Compound	Symmetry	Functional	Result
KPbScCl6	P-31c, #163	r2SCAN+rVV10	electron density-of-states effective mass 37 m_0; effective conduction band density of states (300 K) 5.6e+21 cm⁻³; gap to the next-higher conduction band 0.00 eV; effective mass (holes) 11 m_0; hole density-of-states effective mass 16 m_0; valence-band effective DOS at 300 K 1.6e+21 cm⁻³
TiNbMnRu	P4mm, #99	DFT-r2SCAN	first-neighbor distance r(Nb–Mn) 2.62 Å; first-neighbor distance r(Ti–Mn) 2.62 Å; first-neighbor distance r(Ti–Ru) 2.66 Å